DFT results

r²SCAN predicts that Rb on the K site in KNaPH (P3m1) (1 in 18) has a calculated largest Eg near the Fermi energy of 1.550 eV and a calculated E_LUMO − E_HOMO of 1.550 eV.

HSE06 predicts that germanium on the indium site (Ge_{In}) (11-fold site) in tetragonal CaPtIn5 (P4/mmm) (1 of 20 replaced) has a substitution energy of 0.56 eV.

LDA predicts that the neutral copper interstitial (Cu_{i}) in monoclinic In2MnZr2S6 (C2/m) (supercell size: 33 atoms, reference: pure elements) (remark: not the ground state; doubtful: it includes the strain energy of another functional's geometry) has a defect formation enthalpy ΔHf of 0.72 eV.

PBEsol predicts that the neutral chromium self-interstitial (Cr_{i}) in tetragonal CrSnO4 (I-4m2) (30-atom simulation cell) has a greatest distance moved by any host atom of 0.262 Å.

PBEsol gives CuAl2-type AgIn2 (remark: doubtful) a density of states N(E) averaged over approximately EF ± 0.4 eV of 0.354 states/eV per atom.

r²SCAN predicts that HfZrAg (P4/nmm) has an a of 3.144 Å and a unit-cell parameter c of 12.68 Å.

HSE06 predicts that N substituting for O (3-fold site) in PdAgO3 (Cmmm) (1 in 18) has a density of states N(E) averaged over approximately EF ± 0.4 eV of 0.218 states/eV per atom.

vdW-DF2 gives rhombohedral ordered Ba1.5Sr1.5Sn0.5Ge0.5O (R-3m) an E_f of -1.66 eV/atom.

r²SCAN predicts that a neutral vacancy on the sulfur sublattice (V_{S}) (site 2 of 6) in monoclinic Mg3Cd2HgS6 (Cm) (36-atom simulation cell) has a calculated largest Eg near the Fermi energy of 2.417 eV and a calculated E_LUMO − E_HOMO of 2.417 eV.

PET-OMAD-S (machine-learned potential) predicts that trigonal BaCa2P2 (P-3m1) has an atomic volume of 29.9 Å3/atom.

HSE06+D3(BJ) gives bromine on the tellurium site (Br_{Te}) in rhombohedral ZnSb2Te (R3m) (1 of 7 replaced) (remark: doubtful: it includes the strain energy of another functional's geometry) a substitution energy of -0.15 eV.

MACE-MPA-0 (machine-learned potential) predicts that a neutral Zr vacancy in Sc2ZrAlC (P4/mmm) (30-atom cell, from the pure elements) has a defect formation enthalpy ΔHf of 3.09 eV.

HSEsol gives orthorhombic antimony oxysulfide (110) (Cmc2_1) (14.8 Å thick film) a calculated VBM–CBM gap of 2.21 eV.

optB88-vdW predicts that a slab model of the (0001) surface of Sc4Pd2Ag (around 15 Å in thickness, indices relative to the ordered structure's axes, outermost Sc exchanged for Lu) has a density of states N(E) averaged over approximately EF ± 0.2 eV of 0.913 states/eV per atom.

HSE06 gives ZnIrF6 (R-3) a calculated largest Eg near the Fermi energy of 2.098 eV, a calculated E_LUMO − E_HOMO of 2.059 eV and a largest atomic spin magnetic moment of 0.793 μB.

PBEsol predicts that a neutral O interstitial in FrYO2 (P63/mmc) (32-atom cell, from the pure elements) has a defect formation enthalpy ΔHf of 2.19 eV.

LDA predicts that a neutral Mg-on-Zn antisite (site 1 of 2) in MgCdZn4O6 (P3) (36-atom cell, from the pure elements) (remark: doubtful: it includes the strain energy of another functional's geometry) has a defect formation enthalpy ΔHf of -2.22 eV.

r2SCAN+SOC predicts that the (10-10) surface of PdF3 (P321) (10.9 Å film) has a work function φ of 8.12 eV.

r2SCAN+rVV10 gives lithium on the silicon site (Li_{Si}) in X1-lutetium oxyorthosilicate (1 of 4 replaced) a substitution energy of 9.49 eV.

HSEsol gives lutetium on the scandium site (Lu_{Sc}) in a sheet of scandium oxybromide (1 of 8 replaced) a calculated largest Eg near the Fermi energy of 4.795 eV and a calculated E_LUMO − E_HOMO of 4.795 eV.

HISS predicts that monoclinic SrCaAg (110) (C2/m) (4.0 Å thick film) has a density of states N(E) averaged over approximately EF ± 0.2 eV of 0.769 states/eV per atom.

AM05 gives trigonal Ba3FeNb2O9 (P-3m1) a calculated VBM–CBM gap of 0.00 eV.

LDA predicts that monoclinic In3SbS6 (P2_1/m) has an effective mass of electrons of 0.42 m0.

PBEsol+DMFT gives a slab model of the (001) surface of chromium tetraphosphide (t ≈ 11 Å, outermost P atoms replaced with Sb) a largest persistent d-electron local moment in the paramagnet of 1.278 μB, a max. d-shell μ_inst of 2.291 μB and a quasiparticle mass renormalisation of 1.937.

HSEsol+SOC predicts that magnesium on the lithium site (Mg_{Li}) in rhombohedral LiRuO3 (R-3c) (1 of 8 replaced) (remark: doubtful: a missing or small moment may come from starting with too little spin, or none) has a density of states N(E) averaged over approximately EF ± 0.4 eV of 0.253 states/eV per atom.

B1WC gives rhenium on the germanium site (Re_{Ge}) in chalcopyrite cadmium germanium arsenide (1 of 8 replaced) (remark: doubtful: the moment doesn't fit the electron count, so bands are partly filled on this k-mesh) a calculated E_LUMO − E_HOMO of 0.000 eV, a total spin moment per cell of 0.750 μB and a largest atomic spin magnetic moment of 0.410 μB.

r2SCAN+D3(BJ) gives a sheet of PtV2Se6 (C2/m) (1 layer) a calculated VBM–CBM gap of 0.00 eV.

BLYP predicts that monoclinic strontium orthovanadate (100) (C2) (4.4 Å thick film) (remark: doubtful: it includes the strain energy of another functional's geometry) has a surface formation energy of 0.74 J/m².

HSE06 predicts that orthorhombic TiCoAl (001) (Cmcm) (8.0 Å thick film) has a work function φ of 4.22 eV.

HSE06@PBE predicts that a two-dimensional (2D) nanosheet of antimony sulfide has a CBM depth below vacuum of 3.91 eV.

PBEsol predicts that a neutral Fe-on-Ni antisite in MoFeRhNi (I-4m2) (36-atom cell) has a density of states N(E) averaged over approximately EF ± 0.4 eV of 0.866 states/eV per atom, a spin polarization P close to the Fermi level of -15.44 %, a total spin moment per cell of 20.88 μB and a largest atomic spin magnetic moment of 2.236 μB.

r²SCAN predicts that lithium on the palladium site (Li_{Pd}) in rhombohedral CaPdAgZn (R3m) (1 of 8 replaced) has a density of states N(E) averaged over approximately EF ± 0.4 eV of 0.392 states/eV per atom.